Computed values

1. Rb<sub>2</sub>NaTl<sub>3</sub>Br<sub>6</sub> (C2/m, no. 12): r2SCAN+rVV10 atomic volume 35 Å3/atom
2. FeAgZn<sub>6</sub> (P4/mmm, no. 123): r2SCAN elastic constant C<sub>11</sub> 139 GPa, elastic constant C<sub>12</sub> 90.9 GPa, elastic constant C<sub>13</sub> 96.0 GPa, elastic constant C<sub>33</sub> 132 GPa, elastic constant C<sub>44</sub> 52.5 GPa, elastic constant C<sub>66</sub> 64.7 GPa
3. ZrCo6Ge6 (Immm): r2SCAN DOS at E<sub>F</sub> 0.55 per eV per atom
4. ErAl (Pbcm, no. 57): r2SCAN average Bader volume per Er atom 18.9 Å³, average Bader volume per Al atom 26.3 Å³
5. TaV<sub>4</sub>Ru<sub>5</sub> (P4/mmm, no. 123): r2SCAN Im ε<sub>inter</sub> at ħω = 3 eV 33, Im ε<sub>inter</sub> at ħω = 5 eV 13
6. Y<sub>2</sub>Pd<sub>2</sub>Pt<sub>4</sub>P (I4/mmm, no. 139): r2SCAN closest Pt–P contact distance 2.29 Å, closest Pd–P contact distance 2.30 Å, closest Y–Pt contact distance 3.04 Å
7. CsLa(SO<sub>4</sub>)<sub>2</sub> (caesium lanthanum sulfate) (P-3, no. 147): r2SCAN + SOC valence-band spin splitting Δ<sub>v</sub> 0.00 meV, valence-band spin-splitting coefficient α 0.00 eV Å, CB spin splitting 0.00 meV, CB spin-splitting coefficient α 0.00 eV Å
8. Sr3CaSb2S (Immm): r2SCAN+rVV10 modulus of rigidity 24.8 GPa, Young's modulus of elasticity 61.5 GPa, lateral contraction ratio ν 0.24, density 3.98 g/cm3, bulk modulus 39.6 GPa, universal elastic anisotropy index 1.0
9. C12H16AgClN4O6 (P-421c): r2SCAN+rVV10 effective hole mass parallel to the ab plane 19 mₑ, effective hole mass along the crystallographic c axis 36 mₑ
10. LaAuZn<sub>2</sub>Ge (I4mm, no. 107): r2SCAN occupation n_3d per Zn atom 10, centroid of the occupied Zn 3d PDOS (E<sub>F</sub> = 0) -7.51 eV, occupation n_4s per Ge atom 1.5, centroid of the occupied Ge 4s PDOS (E<sub>F</sub> = 0) -8.78 eV, occupation n_4p per Ge atom 3.5, centroid of the occupied Ge 4p PDOS (E<sub>F</sub> = 0) -2.89 eV
11. Rb3AgCd2F9 (P-3m1): r2SCAN net magnetization 0.1 μB per atom
12. LaZnSn2 (P4/nmm), 119Sn Mössbauer spectrum: r2SCAN site-averaged isomer shift δ<sub>IS</sub> (CaSnO<sub>3</sub> or SnO<sub>2</sub> reference) 2.17 mm/s
13. Mg2Al4Si5O18 (Cccm): r2SCAN ⟨q<sub>Bader</sub>⟩(Mg) 1.78 e, ⟨q<sub>Bader</sub>⟩(Al) 2.58 e, ⟨q<sub>Bader</sub>⟩(Si) 3.35 e, ⟨q<sub>Bader</sub>⟩(O) -1.70 e
14. ZrCoIr (Imma, no. 74): r2SCAN logarithmic volume derivative of the magnetic moment 1.23, bulk modulus 208 GPa
15. K3Co(NO2)6 (Fm-3): r2SCAN+U modulus of rigidity 15.4 GPa, Young's modulus of elasticity 38.7 GPa, lateral contraction ratio ν 0.26, density 2.64 g/cm3, bulk modulus 26.8 GPa, universal elastic anisotropy index 0.88; vs measured: density 2.64 g/cm³
16. LaPdSbO<sub>6</sub> (P312, no. 149): r2SCAN elastic constant C<sub>11</sub> 249 GPa, elastic constant C<sub>12</sub> 132 GPa, elastic constant C<sub>13</sub> 105 GPa, elastic constant C<sub>33</sub> 175 GPa, elastic constant C<sub>44</sub> 59.4 GPa, elastic constant C<sub>15</sub> -19.4 GPa
17. Ce<sub>2</sub>Th<sub>3</sub>PaP<sub>6</sub> (C2/m, no. 12): r2SCAN DOS at the Fermi level (SOC included) 0.78 per eV per atom
18. Fe3Rh4Cu (R-3m): r2SCAN net magnetization 1.7 μB per atom
19. NbB<sub>5</sub>O<sub>10</sub> (P2<sub>1</sub>/c, no. 14): r2SCAN bulk modulus 13.4 GPa
20. Zn2Ni11O13 (Immm): r2SCAN+U shifted to the HSE06 gap direct-transition absorption onset at α = 1 × 10⁴ cm⁻¹ 4.72 eV, theoretical excess of the optical onset over the energy gap 0.58 eV, direct-transition absorption onset at α = 10 × 10⁴ cm⁻¹ 4.97 eV, absorption coefficient at 589 nm from direct transitions 0.00 per μm, photovoltaic efficiency limit of a 0.5 μm film from direct optical transitions 0.0 %
21. FrCuUS<sub>3</sub> (Cmcm, no. 63): r2SCAN+rVV10 V<sub>zz</sub>(Fr) 17.7 ×10²¹ V/m², Fr-site field-gradient asymmetry parameter 0.78, V<sub>zz</sub>(Cu) -0.90 ×10²¹ V/m², Cu-site field-gradient asymmetry parameter 0.58, Cu quadrupolar coupling constant C<sub>Q</sub> (absolute value) 4.81 MHz, max. NQR freq. (Cu) 2.53 MHz
22. TbHoCl<sub>3</sub> (C2/m, no. 12): r2SCAN+rVV10 energy separation ΔE to the next valence band 0.20 eV
23. C<sub>2</sub>H<sub>6</sub>N<sub>3</sub>O<sub>4</sub>PS (Cc, no. 9): r2SCAN+rVV10 hole effective mass m<sub>h</sub>* at 4° from [100] 6.0 mₑ, m*<sub>h</sub>,b 20 mₑ, effective mass of holes at 4° to the ab-plane normal 31 mₑ
24. SrPt<sub>2</sub>In (R-3m, no. 166): r2SCAN elastic constant C<sub>11</sub> 152 GPa, elastic constant C<sub>12</sub> 76.1 GPa, elastic constant C<sub>13</sub> 23.8 GPa, elastic constant C<sub>33</sub> 84.6 GPa, elastic constant C<sub>44</sub> 18.7 GPa, elastic constant C<sub>14</sub> -0.1 GPa
25. RuNb<sub>3</sub>S<sub>6</sub> (P6<sub>3</sub>22, no. 182): r2SCAN DOS at E<sub>F</sub> 0.26 per eV per atom
26. FeTeSe (Pmn2<sub>1</sub>, no. 31): r2SCAN DOS at the Fermi level (SOC included) 0.30 per eV per atom
27. NiSn3(PO4)4 (Pm): r2SCAN+U m<sub>e</sub>*[010] 0.50 mₑ, conduction-band effective mass 22° off the bc-plane normal 1.6 mₑ, m<sub>e</sub>* (5° from [10−1]) 1.9 mₑ
28. Ba<sub>2</sub>InTiTe<sub>5</sub> (Cmc2<sub>1</sub>, no. 36): r2SCAN+rVV10 occupation n_5p per Ba atom 6.0, barycentre of the filled part of the Ba 5p band referenced to the valence band edge E<sub>v</sub> -13.49 eV, occupation n_5s per In atom 1.1, barycentre of the filled part of the In 5s band referenced to the valence band edge E<sub>v</sub> -6.56 eV, occupation n_5p per In atom 1.8, occupation n_3d per Ti atom 2.7
29. Ba<sub>5</sub>Ca<sub>6</sub> (Immm, no. 71): r2SCAN worst-axis ρ<sub>0λ</sub> 91.1 ×10⁻¹⁶ Ω m², degree of spin polarization of the current -17 %
30. ScPtGaGe (Amm2, no. 38): r2SCAN interband ε<sub>2</sub> averaged over 800–2500 nm 29
31. Ca2Mg2PuN4 (C2/m, #12): r2SCAN ⟨q<sub>Bader</sub>⟩(Ca) 1.45 e, ⟨q<sub>Bader</sub>⟩(Mg) 1.65 e, ⟨q<sub>Bader</sub>⟩(Pu) 1.98 e, ⟨q<sub>Bader</sub>⟩(N) -2.04 e
32. Sr2NiTeO6 (P21/c): r2SCAN+U effective mass of electrons 0.43 mₑ